Computed values

| Crystal | System | Theory | Remark | Result |
|---|---|---|---|---|
| adsorbate-free Pd(111) | etch step ClF3(g) → ClF2 (on 3 Pd) + F (on 3 Pd) (ClF3 breaking its Cl-F bond), A = 1.05 nm² per surface cell | r²SCAN+rVV10 | not checked against measurements; r2SCAN+rVV10's magnetism here may be an artefact | reaction energy from the separated reactants to the product -4.23 eV |
| bare tungsten(110) | reaction Et2S → C4H9S* + H* (by C-H scission; Et2S = diethyl sulfide), slab cell with a surface area of 1.13 nm² | optB88-vdW//r²SCAN+rVV10 | not checked against measurements | E(adsorbed products) − E(separated reactants), with the surface annealed -2.55 eV |
| F/NH-terminated amorphous Si<sub>3</sub>N<sub>4</sub> (4.3 F nm⁻², 4.3 NH nm⁻²) | reaction F* + Hf(NMe2)4 → NMe2* + HfF(NMe2)3 (Hf(NMe2)4 = tetrakis(dimethylamido)hafnium), slab cell with a surface area of 1.16 nm² | r²SCAN+rVV10 | not checked against measurements; its edge-sharing tetrahedra may be unusually reactive; one patch of a glass that a learned potential made; the gaseous product is hardly bound there; the slab has a lower form | reaction energy to the adsorbed products, relative to the separated reactants -0.44 eV |
| decomposition of surface-bound COOH to surface-bound CO<sub>2</sub> and hydrogen adatom on Rh(111) | - | r²SCAN+rVV10//rev-vdW-DF2 | not checked against measurements; the slab's lower magnetic state isn't used | reaction energy at infinite separation of the adsorbed species 0.21 eV |
| methylated silica glass (SiCOH) with three Si atoms per methyl group (simulation cell Si<sub>30</sub>C<sub>10</sub>O<sub>55</sub>H<sub>30</sub>) | reaction Si-CH3 + HCl → Si-Cl + CH4 of one molecule with one Si-CH3 bond, scissile bond of 1.84 Å chosen to give a low-energy transition structure, attacked Si center bearing 3 O and 1 C, departing C bearing 3 H and 1 Si, angled 111°, 111° and 111° from that bond | PBE0-D3(BJ) on r²SCAN+rVV10 geometries | the same calculation in r2SCAN+rVV10 missed its lab check on reaction energies; the glass is a bond-switching model | overall reaction energy from the separated molecule and glass to the reacted glass and gaseous by-product (negative if exothermic) -0.96 eV |
| H-containing amorphous SiBCN (8 at.% H, simulated as Si<sub>28</sub>B<sub>24</sub>N<sub>54</sub>C<sub>8</sub>H<sub>10</sub>) | reaction Si-C + HBr → Si-Br + H-C of one molecule with one Si-C bond, for one representative 1.96 Å Si–C bond, attacked Si coordinated by 3 N and 1 C, leaving C by 1 B and 3 Si, at 80°, 108° and 134° to the breaking bond | r²SCAN on r²SCAN+rVV10 geometries | the same calculation in r2SCAN+rVV10 missed its lab check on reaction energies; the glass is a bond-switching model; other bonds change too; this glass's gap and easiest reactions may be those of defects; the molecule splits at another bond first | reaction energy relative to the gas-phase molecule and the pristine glass (negative = exothermic) -1.27 eV |
| decomposition of surface-bound CCHCHCO to surface-bound CCHCHC and oxygen adatom on Ni(111) | - | optB88-vdW//rev-vdW-DF2 | not checked against measurements | reaction energy at infinite separation of the adsorbed species -0.19 eV |
| Al(C<sub>2</sub>H<sub>5</sub>)F* → Al(C<sub>2</sub>H<sub>5</sub>)* + F* on the Al-terminated Al<sub>3</sub>Ti(110) surface | - | optB88-vdW//rev-vdW-DF2 | this method puts whole depositions too far uphill | reaction energy at infinite separation of the adsorbed species 0.47 eV |
| a-InGaZnO<sub>4</sub> | reaction Zn-O + H2O → Zn-OH + H-O of one molecule with one Zn-O bond, for one 2.05 Å bond chosen for a low-energy transition state, attacked Zn bonded to 4 O, leaving O bonded to 2 Ga and 2 Zn at 99°, 113° and 126° to that bond | rev-vdW-DF2 on r²SCAN+rVV10 geometries | the same calculation in r2SCAN+rVV10 missed its lab check on reaction energies; a learned potential made the glass; other bonds change too; the search is unsure in glasses with a metal | reaction energy relative to the gas-phase molecule and the pristine glass (negative = exothermic) -0.26 eV |
| Co(CH<sub>2</sub>CHCH)* → Co* + CH<sub>2</sub>CHCH* on the Si-terminated (111) surface of CoSi<sub>2</sub> | - | r²SCAN+rVV10//rev-vdW-DF2 | this method puts whole depositions too far uphill | reaction energy at infinite separation of the adsorbed species -0.27 eV |
| amorphous HfO<sub>2</sub> surface bearing 6.7 OH groups per nm² | reaction O-H* + Hf(MeCp)2Me(OMe) → O-Hf(MeCp)2Me* + MeOH (Hf(MeCp)2Me(OMe) = methoxo(methyl)bis(methylcyclopentadienyl)hafnium) at a full inhibitor layer of butanethiol (bound by BuSH + OH* → C4H9S* + H2O; 3.3 per nm²), slab cell with a surface area of 1.19 nm² | optB88-vdW//r²SCAN+rVV10 | not checked against measurements; a surface atom is drawn up, over an unknown barrier; one patch of a glass that a learned potential made | reaction energy to the adsorbed products, relative to the separated reactants 0.41 eV |
| hydrogenated amorphous silicon, with 10% H (modelled as H12Si108) | reaction Si-Si + NH3 → Si-NH2 + H-Si of one molecule with one Si-Si bond, at one 2.49 Å bond picked for a low transition state, with the attacked Si bonded to 4 Si, and the leaving Si to 4 Si at angles of 82°, 111° and 132° to the bond | PBE0-D3(BJ) on r²SCAN+rVV10 geometries | the same calculation in r2SCAN+rVV10 missed its lab check on reaction energies; a learned potential made the glass; some cells of the glass have a lower form | reaction energy relative to the gas-phase molecule and the pristine glass (negative = exothermic) -0.82 eV |
| amorphous Al<sub>2</sub>O<sub>3</sub> surface bearing 7.2 OH groups per nm² | reaction O-H* + MoO2Br2 → O-MoO2Br* + HBr at a full inhibitor layer of acetylacetone (enol) (bound by Hacac + OH* → C5H7O2* + H2O; 3.6 per nm²), less one molecule per cell,, slab cell with a surface area of 1.11 nm² | r²SCAN+rVV10 | not checked against measurements; one patch of a glass that a learned potential made; the slab has a lower form | reaction energy to the adsorbed products, relative to the separated reactants -0.81 eV; overall energy change of reaction from isolated reactants to isolated products -0.72 eV |
| reaction Sc(cyclo[CCHCHCHCH])* → Sc* + cyclo[CCHCHCHCH]* on Al/Sc-terminated Al3Sc(111) precovered with 10.3 N per nm² | lateral cell area: 1.16 nm² | r²SCAN+rVV10//rev-vdW-DF2 | this method puts whole depositions too far uphill; the surface itself rearranges; the layer rearranges into a higher form than its reference, and a lower one may exist; may include a further rebuilding of the surface | reaction energy at infinite separation of the adsorbed species -0.20 eV |
| reaction Al(CH3)(Cp)* → Al(CH3)* + (Cp)* on Al/Ni-terminated NiAl(110) | - | rev-vdW-DF2 | this method puts whole depositions too far uphill | reaction energy at infinite separation of the adsorbed species -0.17 eV |
| bare ruthenium(0001) | reaction [C6H6N]* + Ru(dmbd)(CO)3 → [C6H6N]Ru(dmbd)(CO)2* + CO (Ru(dmbd)(CO)3 = tricarbonyl(2,3-dimethylbutadiene)ruthenium) at a full inhibitor layer of aniline (bound by aniline → C6H6N* + ½ H2; 1.9 per nm²), slab cell with a surface area of 1.57 nm² | optB88-vdW//r²SCAN+rVV10 | not checked against measurements | reaction energy to the adsorbed products, relative to the separated reactants -1.75 eV; overall energy change of reaction from isolated reactants to isolated products 0.20 eV |